| crystal | space group | theory | result |
|---|---|---|---|
| platinum tetrafluoride | P2/c, monoclinic | r2SCAN+rVV10 | average second-order on-site IFC of Pt atoms 790 N/m; average second-order on-site IFC of F atoms 186 N/m |
| ZrSiTe4 | Cmc21 | r2SCAN+rVV10 | average second-order on-site IFC of Zr atoms 179 N/m; average second-order on-site IFC of Si atoms 134 N/m; average second-order on-site IFC of Te atoms 104 N/m |
| Na$_{3}$Gd(BO$_{3}$)$_{2}$ | P2$_{1}$/c, monoclinic | DFT-r2SCAN | average second-order on-site IFC of Na atoms 59 N/m; average second-order on-site IFC of Gd atoms 235 N/m; average second-order on-site IFC of B atoms 627 N/m; average second-order on-site IFC of O atoms 300 N/m |
| Ge$_{3}$Si$_{2}$O(PO$_{4}$)$_{6}$ | P-31c, trigonal | DFT-r2SCAN | average second-order on-site IFC of Ge atoms 459 N/m; average second-order on-site IFC of Si atoms 785 N/m; average second-order on-site IFC of P atoms 1054 N/m; average second-order on-site IFC of O atoms 408 N/m |
| In$_{2}$Se$_{2}$S | I4$_{1}$md, tetragonal | r2SCAN+rVV10 | average second-order on-site IFC of In atoms 153 N/m; average second-order on-site IFC of Se atoms 120 N/m; average second-order on-site IFC of S atoms 112 N/m |
| AgSiBO$_{4}$ | I-4, tetragonal | DFT-r2SCAN | average second-order on-site IFC of Ag atoms 76 N/m; average second-order on-site IFC of Si atoms 721 N/m; average second-order on-site IFC of B atoms 446 N/m; average second-order on-site IFC of O atoms 372 N/m |
| ZnScAlO$_{4}$ | Imma, orthorhombic | DFT-r2SCAN | average second-order on-site IFC of Zn atoms 153 N/m; average second-order on-site IFC of Sc atoms 317 N/m; average second-order on-site IFC of Al atoms 276 N/m; average second-order on-site IFC of O atoms 228 N/m |
| cesium nickel bromide | P6$_{3}$/mmc, hexagonal | r2SCAN+U+rVV10 | average second-order on-site IFC of Cs atoms 24 N/m; average second-order on-site IFC of Ni atoms 94 N/m; average second-order on-site IFC of Br atoms 61 N/m |
| Sc6TaO12 | R-3 | DFT-r2SCAN | average second-order on-site IFC of Sc atoms 177 N/m; average second-order on-site IFC of Ta atoms 220 N/m; average second-order on-site IFC of O atoms 183 N/m |
| ReNCl4 | I4 | r2SCAN+rVV10 | average second-order on-site IFC of Re atoms 606 N/m; average second-order on-site IFC of N atoms 392 N/m; average second-order on-site IFC of Cl atoms 109 N/m |
| Na$_{4}$HgP$_{2}$ | R-3m, rhombohedral | r2SCAN+rVV10 | average second-order on-site IFC of Na atoms 34 N/m; average second-order on-site IFC of Hg atoms 120 N/m; average second-order on-site IFC of P atoms 102 N/m |
| MgCd$_{2}$Se$_{2}$S | Cmc2$_{1}$, orthorhombic | r2SCAN+rVV10 | average second-order on-site IFC of Mg atoms 106 N/m; average second-order on-site IFC of Cd atoms 92 N/m; average second-order on-site IFC of Se atoms 118 N/m; average second-order on-site IFC of S atoms 125 N/m |